First-principles data

uncovered Pt(111) substrate, one impact of a neutral 14.3 eV Xe atom, polar angle of incidence 45°, impact parameters of 1.30 Å and 0.93 Å with respect to two first-layer Pt atoms, surface temperature 0 K, depth counted downward from the top host atom; r2SCAN molecular dynamics (remark: one trajectory, not a mean); depth coordinate of the projectile at time 89.9 fs: -1.67 Å; depth coordinate of the projectile at time 131.4 fs: -1.82 Å; depth coordinate of the projectile at time 171.6 fs: -2.53 Å; depth coordinate of the projectile at time 229.9 fs: -3.74 Å; depth coordinate of the projectile at time 268.9 fs: -4.54 Å
amorphous In-Ga-Zn oxide (In:Ga:Zn = 4:2:3), In atom (bonded to 6 O; 3.24 Å from the defect) at interstitial H (charge +1; as a hydroxyl; nearest metals In at 2.7 Å, Ga at 2.7 Å, In at 2.8 Å, In at 2.8 Å and Ga at 3.2 Å); LAK on r2SCAN geometries (remark: such values missed their lab check, which had only other elements; a learned potential made the glass); indium-115 quadrupolar coupling C_Q: -306 MHz
Si (elemental silicon), V_Si-Ga_Si complex, charge 0, spin 1/2, about Cs symmetry, nucleus: Si with 4 Si at 2.36 Å, 5.92 Å from the atom with the most spin; PBEsol on HSE06 geometries; net unpaired spin inside the atomic Voronoi polyhedron: 0.013 electrons
InGaZnO4 in the amorphous phase, O atom (bonded to 2 In and 1 Ga at 1.84 to 2.14 Å), melt-quench model no. 3, without defects; LAK on r2SCAN geometries (remark: such values missed their lab check; a learned potential made the glass); ¹⁷O C_Q: 4.92 MHz
reaction 1/2 [NiCl2]2(g) + 1/2 SiH2Cl2(g) → Ni(s) + 1/2 SiCl4(g) + HCl(g); RPBE//rev-vdW-DF2 (remark: this method missed its lab check, putting depositions too far uphill); electronic energy change of the reaction, ΔE: -1.29 eV; ΔG_rxn (200 °C, each gas at 1 bar): -1.36 eV; ΔG_rxn (300 °C, each gas at 1 bar): -1.37 eV; ΔG_rxn (400 °C, each gas at 1 bar): -1.38 eV
a shorted capacitor of tetragonal (P4mm) PbTiO3 (001) between Pt(001) electrodes, 17 cation planes thick, ending in TiO2, fcc Pt strained to fit the film, abrupt single-domain model, with Hf in place of all the outermost cations at its top interface, polarized toward the top interface; r2SCAN+rVV10 (remark: not checked against measurements); top-contact Schottky barrier for electrons minus that of the stoichiometric contact: 1.38 eV
antipolar Pbca ZrO2 co-doped with 12.5% Gd and 6.25% Ti on the cation sublattice and charge-compensated by 3.12% vacancies on the O sublattice, zero pressure, one Zr26Gd4Ti2O62 SQS; r2SCAN+rVV10 (remark: not checked against measurements; the polar phase is strongly distorted); ΔE vs. Pca2_1: 1.6 meV per formula unit
non-crystalline In–Ga–Zn oxide with [In]:[Ga]:[Zn] = 2:1:1, O atom (bonded to 1 In, 1 Ga and 1 Zn; 2.74 Å from the defect) at an O vacancy holding one H (charge +1; as H on metal; the missing O was bonded to 2 In and 1 Ga; nearest metals In at 2.1 Å, In at 2.1 Å, Ga at 2.8 Å, Zn at 3.7 Å and Ga at 3.9 Å); r2SCAN (remark: such values missed their lab check; a learned potential made the glass; includes a lasting rearrangement of the glass); ¹⁷O C_Q: 5.19 MHz; EFG tensor asymmetry: 0.37